Computed values

formula, case, theory, result
alpha-Al2O3, "(Hf_Al–Zr_Al) defect complex, charge -1, spin 1/2, about C1 symmetry, nucleus: Al with 6 O at 1.74 to 2.06 Å, 3.33 Å from the atom with the most spin, mean of 2 alike", HSE, ²⁷Al nuclear quadrupole coupling constant (NQCC) -10.2 MHz; EFG asymmetry parameter η 0.26; atomic spin population (Voronoi partitioning) 0.003 electrons; l = 0 projected spin population in the atom's PAW sphere 0.002 electrons; atomic p spin population ρ_p (PAW sphere) 0.002 electrons; integrated d spin density inside the atomic PAW sphere 0.001 electrons
AlN (aluminum nitride), "(Sc_Al–V_N) defect complex, charge +2, spin 1/2, about Cs symmetry, nucleus: Al with 3 N at 1.82 to 1.84 Å, 3.43 Å from the atom with the most spin", r2SCAN on HSE06 geometries, ²⁷Al nuclear quadrupole coupling constant (NQCC) 24.6 MHz; atomic spin population (Voronoi partitioning) 0.053 electrons